First-principles data

- melt-quenched amorphous InGaZnO₄ (quench rate 270 K/ps), In atom (with a share of the trapped electrons; neighbours O at 2.12, 2.15, 2.26 and 2.54 Å; nearest metal Zn at 2.72 Å; 1.92 Å from the defect) at an O vacancy (charge 0; the missing O was bonded to 2 In and 1 Zn; nearest metals Zn at 1.7 Å, In at 1.9 Å, In at 2.4 Å, Zn at 2.9 Å and Zn at 3.1 Å): r2SCAN (remark: not checked against measurements; a learned potential made the glass; with the core hole its sign may differ) initial-state ΔBE(In 1s) vs. the In mean in the defect-free film 0.11 eV, initial-state ΔBE(In 1s) vs. the same atom without the defect 0.41 eV
- amorphous oxide with a metal composition of In:Ga:Zn = 4:2:3, In atom (bonded to 5 O; 3.46 Å from the defect) at an O vacancy holding one H (charge +1; as H on metal; the missing O was bonded to 1 In, 1 Ga and 1 Zn; nearest metals Ga at 1.9 Å, Zn at 2.3 Å, In at 2.6 Å, Zn at 3.0 Å and In at 3.5 Å): r2SCAN (remark: not checked against measurements; a learned potential made the glass; without the cell's charged background, about 0.2 eV higher per unit of positive charge; with the core hole its sign may differ) initial-state ΔBE(In 1s) vs. the In mean in the defect-free film -0.09 eV, initial-state ΔBE(In 1s) vs. the same atom without the defect 0.02 eV
- amorphous In-Ga-Zn oxide (In:Ga:Zn = 2:1:1), In atom (bonded to 6 O; 3.92 Å from the defect) at an O vacancy (charge 0; the missing O was bonded to 2 Ga and 1 Zn; nearest metals Ga at 1.4 Å, Ga at 1.5 Å, Zn at 2.1 Å, Ga at 2.8 Å and Ga at 3.7 Å): r2SCAN (remark: not checked against measurements; a learned potential made the glass; with the core hole its sign may differ) initial-state ΔBE(In 1s) vs. the In mean in the defect-free film -0.34 eV, initial-state ΔBE(In 1s) vs. the same atom without the defect -0.07 eV
- In₂O₃ in the amorphous phase, In atom (with a share of the trapped electrons; neighbours O at 2.11, 2.11, 2.17 and 2.22 Å; nearest metal In at 3.11 Å; 1.99 Å from the defect) at an O vacancy (charge 0; the missing O was bonded to 4 In; nearest metals In at 2.0 Å, In at 2.0 Å, In at 2.4 Å, In at 2.7 Å and In at 4.0 Å): r2SCAN (remark: not checked against measurements; a learned potential made the glass; it may ionize in a larger cell; with the core hole its sign may differ) initial-state ΔBE(In 1s) vs. the In mean in the defect-free film 0.38 eV, initial-state ΔBE(In 1s) vs. the same atom without the defect 0.24 eV
- amorphous oxide with a metal composition of In:Ga:Zn = 2:1:3, In atom (bonded to 6 O; 3.92 Å from the defect) at interstitial H (charge -1; as H on metal; nearest metals Zn at 1.6 Å, Zn at 1.9 Å, Zn at 2.1 Å, Zn at 2.3 Å and Zn at 3.0 Å): r2SCAN (remark: not checked against measurements; a learned potential made the glass; usually not the lowest form at this charge; without the cell's charged background, about 0.2 eV higher per unit of positive charge; with the core hole its sign may differ) initial-state ΔBE(In 1s) vs. the In mean in the defect-free film -0.39 eV, initial-state ΔBE(In 1s) vs. the same atom without the defect -0.17 eV
- amorphous ternary oxide containing indium and zinc in a mole ratio of 5 to 1, In atom (bonded to 5 O; to 6 O without the defect; 2.62 Å from the defect) at an O vacancy holding two H (charge 0; as two H on metals; the missing O was bonded to 4 In and 1 Zn; nearest metals Zn at 1.7 Å, In at 2.4 Å, In at 2.6 Å, In at 2.7 Å and In at 2.7 Å): r2SCAN (remark: not checked against measurements; a learned potential made the glass; with the core hole its sign may differ) initial-state ΔBE(In 1s) vs. the In mean in the defect-free film 0.16 eV, initial-state ΔBE(In 1s) vs. the same atom without the defect 0.33 eV
- amorphous In-Ga-Zn oxide (In:Ga:Zn = 3:1:1), In atom (bonded to 5 O; 3.22 Å from the defect) at an O vacancy holding one H (charge -1; as H on metal; the missing O was bonded to 2 In and 1 Zn; nearest metals In at 1.6 Å, In at 2.1 Å, In at 2.2 Å, Zn at 2.6 Å and Zn at 3.1 Å): r2SCAN (remark: not checked against measurements; a learned potential made the glass; it may ionize in a larger cell; metals trap two of the electrons, and in HSE06 such forms are almost never as stable as charge +1; without the cell's charged background, about 0.2 eV higher per unit of positive charge; with the core hole its sign may differ) initial-state ΔBE(In 1s) vs. the In mean in the defect-free film 0.31 eV, initial-state ΔBE(In 1s) vs. the same atom without the defect -0.15 eV
- amorphous In-Ga oxide (In:Ga = 2:1), In atom (bonded to 5 O; 3.12 Å from the defect) at an O vacancy holding one H (charge +1; as H on metal; the missing O was bonded to 2 In and 1 Ga; nearest metals In at 2.0 Å, In at 2.1 Å, Ga at 2.8 Å, In at 3.1 Å and Ga at 3.2 Å): r2SCAN (remark: not checked against measurements; a learned potential made the glass; includes a lasting rearrangement of the glass; without the cell's charged background, about 0.2 eV higher per unit of positive charge; with the core hole its sign may differ) initial-state ΔBE(In 1s) vs. the In mean in the defect-free film 0.14 eV, initial-state ΔBE(In 1s) vs. the same atom without the defect -0.12 eV
- amorphous In-Ga-Zn oxide (In:Ga:Zn = 4:1:1), In atom (with a share of the trapped electrons; neighbours O at 2.09, 2.18, 2.19 and 2.43 Å; nearest metal Zn at 2.64 Å; 1.78 Å from the defect) at an O vacancy holding one H (charge -1; as H on metal; the missing O was bonded to 2 In, 1 Ga and 1 Zn; nearest metals Zn at 1.8 Å, In at 1.8 Å, Zn at 2.5 Å, In at 2.7 Å and In at 3.5 Å): r2SCAN (remark: not checked against measurements; a learned potential made the glass; it may ionize in a larger cell; metals trap two of the electrons, and in HSE06 such forms are almost never as stable as charge +1; without the cell's charged background, about 0.2 eV higher per unit of positive charge; with the core hole its sign may differ) initial-state ΔBE(In 1s) vs. the In mean in the defect-free film 0.12 eV, initial-state ΔBE(In 1s) vs. the same atom without the defect -0.11 eV
- amorphous ternary oxide containing indium and zinc in a mole ratio of 1 to 1, In atom (bonded to 6 O; 3.83 Å from the defect) at an O vacancy holding one H (charge +1; as H on metal; the missing O was bonded to 2 In and 1 Zn; nearest metals Zn at 1.9 Å, In at 1.9 Å, In at 2.1 Å, Zn at 3.4 Å and Zn at 3.5 Å): r2SCAN (remark: not checked against measurements; a learned potential made the glass; without the cell's charged background, about 0.2 eV higher per unit of positive charge; with the core hole its sign may differ) initial-state ΔBE(In 1s) vs. the In mean in the defect-free film -0.23 eV, initial-state ΔBE(In 1s) vs. the same atom without the defect -0.03 eV
- amorphous oxide with a metal composition of In:Ga:Zn = 5:1:3, In atom (bonded to 5 O; 3.04 Å from the defect) at an O vacancy holding two H (charge +2; as one H on metal and a hydroxyl; the missing O was bonded to 3 In and 1 Zn; nearest metals In at 2.1 Å, In at 2.1 Å, In at 2.6 Å, Zn at 2.7 Å and In at 3.6 Å): r2SCAN (remark: not checked against measurements; a learned potential made the glass; includes a lasting rearrangement of the glass; without the cell's charged background, about 0.2 eV higher per unit of positive charge; with the core hole its sign may differ) initial-state ΔBE(In 1s) vs. the In mean in the defect-free film 0.28 eV, initial-state ΔBE(In 1s) vs. the same atom without the defect 0.07 eV
- amorphous ternary oxide containing indium and gallium in a mole ratio of 3 to 1, In atom (bonded to 5 O; 3.19 Å from the defect) at interstitial H (charge +1; as a hydroxyl; nearest metals In at 2.7 Å, In at 2.8 Å, In at 2.8 Å, Ga at 3.0 Å and In at 3.2 Å): r2SCAN (remark: not checked against measurements; a learned potential made the glass; includes a lasting rearrangement of the glass; without the cell's charged background, about 0.2 eV higher per unit of positive charge; with the core hole its sign may differ) initial-state ΔBE(In 1s) vs. the In mean in the defect-free film 0.14 eV, initial-state ΔBE(In 1s) vs. the same atom without the defect -0.01 eV